Relaxed structures from a DFT study of Cu on Ga's site at the threading mixed (a+c) dislocation in GaN (P63mc)

They can include metastable forms and reference structures, such as a clean host or a free molecule. Learned potentials proposed many of the starting structures, and made any amorphous part.

The defect in the dipole's cell (CuGa335N336, charge -1, net moment 1 μB), relaxed in r2SCAN:
672
Lattice="19.2073 -19.3712 2.4399 18.9034 19.3712 -3.2153 0 0 10.3674" pbc="T T T"
N 16.953 11.996 -1.866
N 21.711 9.214 -1.769
N 20.169 11.984 -1.755
N 23.337 11.994 -1.79
N 15.479 14.845 -1.813
N 18.728 14.768 -1.659
Ga 13.676 10.171 -1.552
N 21.922 14.762 -1.636
Ga 28.061 7.429 -1.498
Ga 26.457 10.154 -1.368
N 20.631 17.535 -1.434
N 17.456 17.571 -1.446
Ga 16.893 10.121 -1.274
Ga 15.336 12.953 -1.319
Ga 24.922 7.421 -1.19
Ga 23.303 10.157 -1.174
Ga 24.94 12.911 -1.183
Ga 26.64 4.714 -1.107
Ga 18.55 7.352 -1.135
Ga 21.763 7.387 -1.077
Ga 20.116 10.133 -1.144
Ga 18.572 12.9 -1.128
Ga 21.775 12.906 -1.087
Ga 17.152 15.701 -1.003
Ga 20.343 4.613 -0.902
Ga 23.524 4.645 -0.924
Ga 20.358 15.672 -0.939
Ga 28.609 2.089 -0.762
Ga 25.474 1.911 -0.675
Ga 19.081 18.453 -0.719
Ga 35.327 0.985 -0.642
Ga 32.177 1.306 -0.607
Ga 19.149 1.822 -0.613
Ga 22.312 1.865 -0.618
Ga 30.318 -0.509 -0.468
N 32.601 4.838 -0.496
Ga 21.066 -0.927 -0.285
Ga 24.229 -0.889 -0.308
Ga 27.372 -0.807 -0.321
N 7.078 4.641 -0.282
Ga 34.132 3.806 -0.16
Ga 12.852 0.537 -0.12
N 10.351 4.575 -0.112
N 8.86 7.396 -0.063
Ga 26.219 -3.629 0.032
Ga 9.882 0.84 0.032
Ga 3.566 0.919 0.047
Ga 6.731 0.911 0.038
N 31.305 -4.389 0.115
N 10.521 10.207 0.099
N 12.117 7.326 0.221
Ga 16.795 -3.801 0.319
Ga 29.494 -3.534 0.252
Ga 5.441 3.695 0.26
Ga 8.652 3.664 0.331
N 29.563 4.792 0.321
Ga 28.024 -6.372 0.363
N 13.71 4.412 0.403
N 27.985 7.47 0.441
N 13.72 10.182 0.421
Ga 7.208 6.469 0.452
Ga 11.925 3.576 0.559
Ga 10.426 6.414 0.64
N 15.328 7.285 0.594
N 26.406 10.183 0.577
N 15.373 12.968 0.649
Ga 31.271 -6.28 0.723
N 12.201 -4.774 0.722
Cu 31.284 4.098 0.674
N 16.916 10.123 0.692
Ga 15.397 -6.591 0.827
N 26.599 4.69 0.832
N 18.566 7.331 0.829
N 24.895 7.418 0.756
N 20.115 10.135 0.813
N 23.279 10.167 0.776
N 18.572 12.916 0.832
N 24.894 12.945 0.766
N 10.64 -7.439 0.881
N 17.133 4.506 0.936
Ga 29.619 6.583 0.885
N 21.762 7.374 0.878
Ga 12.08 9.209 0.866
N 21.75 12.927 0.866
N 33.483 -1.646 1.003
N 23.53 4.62 1.027
Ga 13.671 6.291 1.018
N 17.132 15.725 0.958
N 20.324 15.703 1.018
N 20.368 4.581 1.058
Ga 28.021 9.267 1.062
Ga 13.689 12.063 1.07
N 7.551 -7.392 1.238
Ga 13.844 -4.071 1.182
Ga 33.131 -3.52 1.246
N 28.655 2.006 1.178
Ga 15.274 9.178 1.19
N 19.044 18.493 1.236
Ga 12.274 -6.589 1.33
N 9.225 -4.667 1.266
N 35.368 1.027 1.316
N 32.254 1.327 1.333
N 19.174 1.779 1.347
N 22.34 1.831 1.339
N 25.506 1.87 1.283
Ga 26.512 6.53 1.325
Ga 24.882 9.247 1.347
N 30.296 -0.558 1.433
N 16.017 1.634 1.362
Ga 28.223 3.84 1.415
Ga 16.953 6.402 1.41
Ga 18.509 9.201 1.407
Ga 16.93 11.984 1.35
Ga 23.34 11.991 1.443
Ga 15.442 14.803 1.397
Ga 10.693 -9.247 1.497
N 6.159 -4.609 1.496
Ga 23.378 6.477 1.529
Ga 21.718 9.225 1.46
Ga 20.156 11.977 1.471
N 11.204 -1.987 1.565
N 24.249 -0.928 1.646
N 27.38 -0.861 1.627
Ga 15.62 3.505 1.602
Ga 20.193 6.451 1.557
Ga 18.699 14.746 1.562
Ga 21.901 14.746 1.593
N 8.059 -1.851 1.683
N 14.77 -1.362 1.711
N 17.91 -1.059 1.73
N 21.088 -0.967 1.672
Ga 35.137 -0.852 1.735
Ga 25.153 3.73 1.698
Ga 9.164 -6.508 1.779
Ga 10.83 -3.825 1.848
N 4.896 -1.833 1.758
N 12.835 0.566 1.809
Ga 18.819 3.652 1.755
Ga 22.008 3.697 1.781
N 34.118 3.87 1.783
Ga 17.426 17.537 1.777
Ga 20.6 17.513 1.793
Ga 32.087 -0.558 1.89
N 19.877 -3.751 2.025
N 23.037 -3.714 1.953
N 26.246 -3.677 1.995
N 3.595 0.942 2.002
N 6.757 0.939 1.993
N 9.898 0.881 1.984
Ga 27.188 1.032 2.002
N 23.069 -14.725 2.118
Ga 7.766 -3.711 2.134
Ga 17.678 0.827 2.113
Ga 20.816 0.909 2.09
Ga 23.985 0.949 2.059
Ga 30.435 1.722 2.065
Ga 33.859 2.015 2.102
N 19.901 -14.721 2.18
N 21.623 -6.488 2.191
N 24.817 -6.46 2.176
N 29.522 -3.575 2.206
N 5.467 3.719 2.218
N 21.628 -11.98 2.264
N 24.826 -11.969 2.25
N 23.268 -9.225 2.26
N 26.486 -9.198 2.321
N 28.056 -6.401 2.328
N 16.773 -3.881 2.256
Ga 4.629 -3.693 2.253
Ga 14.656 0.576 2.257
N 8.683 3.698 2.294
N 16.788 -14.657 2.358
N 18.472 -11.966 2.416
N 20.092 -9.246 2.354
N 18.474 -6.536 2.37
Ga 19.563 -1.885 2.447
Ga 22.726 -1.84 2.394
Ga 25.893 -1.79 2.391
Ga 29.07 -1.659 2.362
Ga 12.886 -1.41 2.41
Ga 9.707 -1.005 2.386
Ga 6.52 -0.932 2.45
N 7.231 6.488 2.413
Ga 19.603 -18.45 2.516
Ga 16.397 -2.035 2.537
Ga 3.345 -0.924 2.486
N 11.958 3.595 2.517
N 30.935 3.713 2.498
N 16.936 -9.25 2.608
N 10.462 6.431 2.607
Ga 21.471 -15.684 2.716
N 15.33 -11.919 2.724
N 31.338 -6.292 2.701
Ga 21.496 -4.623 2.694
Ga 24.675 -4.583 2.674
Ga 11.564 1.698 2.717
Ga 2.043 1.847 2.726
Ga 5.211 1.85 2.708
Ga 8.384 1.817 2.725
Ga 18.328 -15.674 2.822
Ga 23.219 -12.908 2.848
Ga 23.238 -7.371 2.846
N 15.338 -6.555 2.766
Ga 27.933 -4.495 2.805
Ga 32.574 4.654 2.771
N 29.53 6.54 2.828
N 12.115 9.2 2.839
Ga 20.055 -12.92 2.929
Ga 21.694 -10.154 2.933
Ga 24.873 -10.125 2.911
Ga 20.088 -7.411 2.949
Ga 26.443 -7.326 2.904
Ga 18.391 -4.684 2.86
Ga 7.096 4.614 2.94
Ga 28.083 -10.111 3.037
N 13.782 -9.232 2.999
N 13.725 -3.776 2.999
N 13.734 6.3 2.996
N 27.965 9.243 3.005
N 13.715 12.07 3.044
Ga 16.922 -12.885 3.147
Ga 18.546 -10.164 3.106
Ga 29.678 -7.269 3.139
Ga 10.358 4.532 3.101
N 12.194 -11.881 3.184
Ga 16.966 -7.44 3.229
N 33.111 -3.534 3.198
Ga 8.848 7.381 3.154
N 15.305 9.174 3.163
N 12.211 -6.524 3.269
Ga 15.317 -4.72 3.326
Ga 31.338 -4.41 3.341
N 26.443 6.487 3.272
N 24.849 9.233 3.294
Ga 10.487 10.199 3.311
N 16.953 11.995 3.318
Ga 15.407 -10.145 3.43
N 10.632 -9.201 3.437
N 28.061 3.729 3.363
N 16.978 6.38 3.376
Ga 12.078 7.302 3.43
N 18.523 9.196 3.369
N 21.709 9.215 3.414
N 20.169 11.985 3.429
N 23.336 11.995 3.394
N 15.48 14.843 3.37
Ga 13.811 -12.828 3.549
N 15.541 3.521 3.535
Ga 29.657 4.745 3.519
N 20.179 6.427 3.514
N 23.336 6.447 3.481
N 18.728 14.768 3.524
N 21.922 14.762 3.548
N 25.061 3.675 3.645
Ga 13.757 4.422 3.643
Ga 13.676 10.171 3.632
Ga 13.837 -7.445 3.663
N 9.102 -6.461 3.722
N 35.109 -0.814 3.688
N 18.769 3.62 3.713
N 21.945 3.653 3.735
Ga 28.042 7.447 3.687
N 20.631 17.535 3.75
N 17.455 17.571 3.736
N 10.734 -3.738 3.784
N 32.08 -0.566 3.826
Ga 15.295 7.294 3.804
Ga 26.451 10.161 3.816
Ga 12.263 -10.111 3.858
Ga 16.892 10.121 3.91
Ga 15.336 12.952 3.865
Ga 12.348 -4.728 3.968
N 20.757 0.859 4.043
N 23.911 0.892 4.015
N 27.091 0.965 3.964
N 30.3 1.374 3.991
Ga 18.548 7.352 4.049
Ga 24.914 7.423 3.992
Ga 20.115 10.134 4.039
Ga 23.3 10.158 4.009
Ga 24.938 12.914 4.001
Ga 10.706 -7.418 4.125
N 7.699 -3.66 4.08
N 17.626 0.788 4.063
N 33.845 2.09 4.053
Ga 17.087 4.557 4.149
Ga 26.611 4.713 4.079
Ga 21.759 7.388 4.107
Ga 18.572 12.9 4.056
Ga 21.774 12.907 4.096
N 4.579 -3.654 4.205
Ga 33.461 -1.723 4.215
N 14.62 0.55 4.19
Ga 17.153 15.701 4.181
Ga 20.358 15.672 4.245
N 22.67 -1.893 4.349
N 25.836 -1.851 4.346
N 28.978 -1.76 4.319
N 12.829 -1.328 4.347
N 9.648 -0.953 4.346
Ga 20.338 4.613 4.281
Ga 23.511 4.645 4.26
N 19.509 -1.939 4.402
N 3.298 -0.883 4.44
N 6.464 -0.885 4.406
Ga 28.589 2.092 4.411
N 19.634 -18.421 4.472
Ga 7.576 -7.389 4.477
Ga 9.253 -4.692 4.51
N 16.393 -2.113 4.489
Ga 35.335 0.979 4.545
Ga 25.469 1.909 4.504
Ga 19.081 18.453 4.466
N 21.445 -4.664 4.647
N 24.644 -4.62 4.634
Ga 32.215 1.256 4.575
Ga 15.991 1.711 4.584
Ga 19.148 1.822 4.571
Ga 22.31 1.864 4.565
N 21.49 -15.66 4.67
Ga 6.152 -4.625 4.731
Ga 30.313 -0.498 4.696
N 11.502 1.781 4.675
N 1.999 1.888 4.68
N 5.169 1.89 4.663
N 8.346 1.865 4.681
N 32.535 4.772 4.736
N 18.334 -15.64 4.772
N 23.23 -12.891 4.803
N 23.219 -7.387 4.801
N 18.315 -4.741 4.805
N 27.919 -4.546 4.776
Ga 11.151 -2.073 4.798
N 20.051 -12.901 4.879
N 21.681 -10.151 4.885
N 24.879 -10.122 4.869
N 20.045 -7.43 4.896
N 26.447 -7.342 4.868
Ga 8.026 -1.885 4.91
Ga 14.74 -1.283 4.949
Ga 21.065 -0.928 4.899
Ga 24.228 -0.891 4.875
Ga 27.368 -0.81 4.861
N 7.078 4.641 4.902
N 28.107 -10.113 5.003
Ga 4.866 -1.855 4.986
Ga 17.889 -0.998 4.952
Ga 34.148 3.794 5.011
N 16.901 -12.859 5.091
N 18.514 -10.161 5.052
N 29.713 -7.289 5.113
Ga 12.852 0.537 5.063
N 10.351 4.575 5.072
N 8.86 7.397 5.121
Ga 18.092 -17.504 5.23
N 16.899 -7.471 5.172
Ga 23.014 -3.679 5.179
Ga 26.217 -3.631 5.217
Ga 9.882 0.84 5.216
Ga 3.566 0.919 5.231
Ga 6.731 0.911 5.222
Ga 23.1 -14.752 5.347
N 15.202 -4.812 5.264
N 31.303 -4.391 5.294
Ga 19.864 -3.713 5.258
N 10.521 10.209 5.283
Ga 19.941 -14.756 5.414
N 15.35 -10.163 5.372
Ga 21.623 -6.463 5.423
Ga 24.801 -6.431 5.402
Ga 29.491 -3.539 5.429
Ga 5.44 3.696 5.444
N 12.117 7.326 5.404
N 13.74 -12.852 5.502
Ga 21.654 -11.992 5.496
Ga 24.835 -11.977 5.476
Ga 23.273 -9.216 5.49
Ga 26.473 -9.19 5.543
Ga 28.023 -6.373 5.547
Ga 16.794 -3.801 5.503
Ga 8.652 3.664 5.514
N 29.535 4.804 5.455
Ga 16.831 -14.706 5.595
Ga 20.114 -9.241 5.59
N 13.763 -7.478 5.604
Ga 18.494 -6.514 5.611
N 13.71 4.412 5.586
Ga 7.208 6.47 5.636
N 27.98 7.47 5.629
N 13.72 10.183 5.605
Ga 18.513 -11.991 5.653
Ga 11.925 3.577 5.743
N 12.196 -10.134 5.798
Ga 16.976 -9.274 5.848
Ga 10.426 6.415 5.824
N 15.328 7.285 5.778
N 26.405 10.183 5.761
N 15.374 12.97 5.833
Ga 31.271 -6.279 5.906
N 12.201 -4.773 5.906
Ga 31.177 4.07 5.856
N 24.892 7.418 5.939
N 16.916 10.124 5.876
N 24.894 12.946 5.95
Ga 15.378 -11.988 5.96
Ga 15.396 -6.591 6.011
N 26.596 4.689 6.022
N 18.566 7.331 6.013
Ga 12.08 9.209 6.05
N 20.115 10.135 5.996
N 23.278 10.167 5.96
N 18.572 12.917 6.016
N 21.75 12.928 6.05
N 10.639 -7.436 6.065
N 17.133 4.506 6.12
Ga 29.607 6.597 6.08
N 21.761 7.375 6.061
N 17.133 15.726 6.142
Ga 13.838 -9.275 6.242
N 33.486 -1.655 6.179
N 20.366 4.581 6.242
N 23.526 4.622 6.211
Ga 13.671 6.291 6.202
Ga 28.019 9.271 6.249
N 20.324 15.703 6.201
Ga 13.69 12.064 6.254
Ga 12.26 -11.938 6.424
N 7.548 -7.387 6.421
Ga 13.844 -4.07 6.367
Ga 33.132 -3.528 6.43
N 28.644 2.015 6.359
Ga 15.274 9.178 6.374
N 19.045 18.492 6.419
Ga 12.273 -6.588 6.513
N 9.224 -4.666 6.45
N 35.361 1.028 6.502
N 32.25 1.325 6.505
N 16.016 1.633 6.545
N 19.173 1.779 6.53
N 22.338 1.832 6.522
N 25.5 1.872 6.463
Ga 26.505 6.532 6.513
Ga 24.88 9.248 6.532
Ga 16.93 11.985 6.534
N 30.297 -0.531 6.62
Ga 28.21 3.848 6.624
Ga 16.952 6.402 6.594
Ga 18.509 9.201 6.591
Ga 21.717 9.225 6.644
Ga 23.339 11.991 6.627
Ga 15.443 14.806 6.583
Ga 10.69 -9.243 6.679
N 6.158 -4.608 6.68
N 11.204 -1.986 6.749
Ga 20.192 6.451 6.741
Ga 23.375 6.478 6.715
Ga 20.156 11.978 6.654
Ga 18.699 14.747 6.746
N 24.25 -0.927 6.83
N 27.381 -0.854 6.81
Ga 15.621 3.505 6.786
Ga 21.901 14.746 6.777
N 8.058 -1.85 6.867
N 4.896 -1.833 6.942
N 14.77 -1.363 6.895
N 17.909 -1.06 6.914
N 21.088 -0.967 6.856
Ga 35.139 -0.852 6.92
Ga 18.819 3.651 6.939
Ga 25.146 3.731 6.883
N 34.146 3.869 6.942
Ga 9.163 -6.506 6.963
Ga 10.83 -3.825 7.032
N 12.835 0.566 6.993
Ga 22.005 3.697 6.966
Ga 17.427 17.538 6.962
Ga 20.6 17.513 6.977
N 23.037 -3.714 7.136
Ga 32.112 -0.578 7.076
N 18.048 -17.456 7.184
N 19.877 -3.752 7.209
N 26.247 -3.674 7.179
N 3.594 0.942 7.186
N 6.757 0.939 7.176
N 9.898 0.881 7.168
Ga 23.982 0.95 7.244
Ga 27.17 1.036 7.19
Ga 30.372 1.496 7.215
N 23.068 -14.725 7.302
Ga 7.765 -3.71 7.317
Ga 17.677 0.827 7.297
Ga 20.816 0.909 7.273
Ga 33.847 2.023 7.297
N 19.898 -14.72 7.363
N 21.628 -11.98 7.447
N 24.826 -11.968 7.434
N 23.268 -9.225 7.444
N 21.623 -6.488 7.374
N 24.817 -6.459 7.36
N 16.772 -3.883 7.44
Ga 4.628 -3.692 7.437
N 29.521 -3.562 7.38
Ga 14.656 0.576 7.441
N 5.468 3.719 7.402
N 16.78 -14.652 7.537
N 20.091 -9.247 7.537
N 26.486 -9.197 7.505
N 28.058 -6.397 7.512
Ga 29.063 -1.658 7.55
N 8.684 3.698 7.477
N 18.47 -11.967 7.599
N 18.473 -6.539 7.554
Ga 19.563 -1.886 7.63
Ga 22.726 -1.84 7.578
Ga 25.893 -1.788 7.576
Ga 12.885 -1.408 7.594
Ga 9.707 -1.005 7.57
Ga 6.52 -0.932 7.634
N 7.231 6.488 7.596
Ga 19.605 -18.45 7.701
Ga 16.397 -2.037 7.721
Ga 3.345 -0.924 7.669
N 11.958 3.595 7.701
N 31.08 3.729 7.669
N 16.932 -9.257 7.791
N 10.463 6.431 7.791
Ga 21.47 -15.683 7.9
N 15.326 -11.936 7.903
N 31.338 -6.29 7.885
Ga 21.496 -4.623 7.878
Ga 24.676 -4.582 7.858
Ga 11.564 1.698 7.9
Ga 2.042 1.847 7.91
Ga 8.384 1.817 7.908
Ga 5.21 1.85 7.892
Ga 18.326 -15.673 8.003
Ga 23.219 -12.907 8.032
Ga 23.239 -7.371 8.029
N 15.337 -6.559 7.95
Ga 18.39 -4.686 8.043
Ga 27.936 -4.49 7.989
Ga 32.684 4.696 7.993
N 29.557 6.504 8.02
N 12.116 9.2 8.023
Ga 20.055 -12.919 8.113
Ga 21.694 -10.154 8.117
Ga 24.873 -10.124 8.094
Ga 20.088 -7.412 8.132
Ga 26.445 -7.324 8.087
Ga 7.097 4.614 8.124
Ga 28.084 -10.11 8.22
N 13.781 -9.239 8.183
N 13.726 -3.778 8.184
N 13.735 6.3 8.18
N 27.972 9.232 8.19
N 13.715 12.07 8.228
Ga 16.927 -12.886 8.336
Ga 18.546 -10.165 8.29
Ga 29.679 -7.268 8.323
Ga 10.358 4.532 8.285
Ga 8.849 7.381 8.337
N 15.306 9.174 8.346
N 12.185 -11.89 8.364
Ga 16.965 -7.444 8.412
N 33.112 -3.531 8.381
N 12.211 -6.527 8.453
Ga 15.317 -4.723 8.511
Ga 31.348 -4.412 8.533
N 26.452 6.486 8.455
N 24.852 9.231 8.478
Ga 10.488 10.199 8.495
Ga 15.405 -10.151 8.613
N 10.632 -9.205 8.621
N 28.126 3.75 8.561
N 16.979 6.38 8.56
Ga 12.079 7.302 8.614
N 18.524 9.196 8.553
Ga 13.814 -12.811 8.725
N 15.543 3.521 8.719
N 20.182 6.427 8.698
N 23.341 6.447 8.665
Ga 13.836 -7.449 8.847
N 25.082 3.679 8.828
Ga 13.758 4.422 8.827
Ga 29.772 4.701 8.76
N 9.103 -6.462 8.906
N 35.112 -0.812 8.872
N 18.772 3.621 8.897
N 21.954 3.655 8.919
Ga 12.261 -10.114 9.043
N 10.734 -3.739 8.968
N 32.085 -0.554 9.006
Ga 15.296 7.294 8.988
N 27.095 0.975 9.148
N 30.283 1.342 9.143
Ga 12.349 -4.73 9.152
N 17.627 0.789 9.247
N 20.759 0.86 9.227
N 23.914 0.896 9.199
N 33.837 2.095 9.242
Ga 10.706 -7.42 9.309
N 7.7 -3.66 9.264
Ga 17.089 4.557 9.333
N 4.579 -3.654 9.389
Ga 33.462 -1.706 9.412
N 14.62 0.55 9.374
N 22.672 -1.892 9.532
N 25.838 -1.847 9.53
N 28.974 -1.762 9.498
N 12.829 -1.328 9.53
N 9.648 -0.953 9.53
N 19.51 -1.938 9.585
N 3.298 -0.884 9.624
N 6.464 -0.885 9.59
N 19.632 -18.421 9.656
Ga 7.576 -7.389 9.662
Ga 9.254 -4.693 9.693
N 16.394 -2.113 9.672
N 21.447 -4.663 9.83
N 24.646 -4.618 9.818
Ga 15.992 1.711 9.768
N 5.169 1.89 9.847
N 21.493 -15.66 9.853
Ga 6.152 -4.624 9.915
N 11.502 1.781 9.859
N 1.999 1.887 9.863
N 8.346 1.864 9.865
N 18.343 -15.641 9.952
N 23.231 -12.891 9.986
N 23.22 -7.386 9.984
N 18.316 -4.739 9.988
N 27.923 -4.544 9.96
Ga 11.152 -2.074 9.982
N 20.054 -12.9 10.063
N 21.683 -10.15 10.068
N 24.88 -10.122 10.052
N 20.046 -7.428 10.08
N 26.448 -7.342 10.051
Ga 8.027 -1.885 10.093
Ga 14.74 -1.283 10.132
Ga 17.89 -0.998 10.136
N 18.517 -10.159 10.235
N 28.108 -10.112 10.186
Ga 4.866 -1.855 10.17
N 16.907 -12.857 10.277
N 29.713 -7.288 10.297
Ga 18.09 -17.503 10.414
N 16.902 -7.468 10.355
N 15.204 -4.811 10.448
Ga 19.866 -3.712 10.442
Ga 23.015 -3.678 10.363
Ga 23.101 -14.752 10.531
Ga 19.947 -14.756 10.598
N 15.357 -10.154 10.553
Ga 21.624 -6.462 10.606
Ga 24.802 -6.43 10.586
N 13.758 -12.826 10.653
Ga 21.656 -11.992 10.68
Ga 24.836 -11.977 10.659
Ga 23.274 -9.215 10.673
Ga 26.473 -9.189 10.727
Ga 16.848 -14.707 10.783
Ga 18.518 -11.988 10.839
Ga 20.117 -9.24 10.774
N 13.764 -7.478 10.787
Ga 18.496 -6.511 10.795
N 12.2 -10.138 10.982
Ga 16.981 -9.269 11.033
Ga 15.388 -11.974 11.151
Ga 13.84 -9.274 11.426
Ga 12.275 -11.943 11.612
N 18.047 -17.456 12.367
